DFT results

[r²SCAN+rVV10] InAlSnO5 [P21/c, no. 14]: density = 5.72 g/cm³, energy above competing phases = 112 meV/atom, cohesive energy = 5.28 eV/atom
[r²SCAN+U] TiRuO4 [Pmn21, no. 31]: bulk modulus = 246 GPa
[r²SCAN] ScB3O6 [R3, no. 146]: volume = 7.9 Å³ per atom
[r²SCAN+U] NiRuTaO6 [Pmn21, no. 31]: formation energy = -1.99 eV per atom
[r²SCAN] Nb10V14GaSn7H2 [Pmmm, no. 47]: largest atomic moment = 1.69 μB, magnetisation = 0.00 T, size of the spin polarisation at Fermi level = 0.00 %
[r²SCAN] SrMn3HfN5 [Cmc21, no. 36]: formation energy = -0.79 eV per atom
[HSE] Zn2NiO3 [P-3m1] (remark: the magnetic order is undecided): net magnetic moment = 0.00 μB per atom
[r²SCAN+rVV10] TlAgMoS4 [I-4, no. 82]: net magnetic moment = 0.00 μB per atom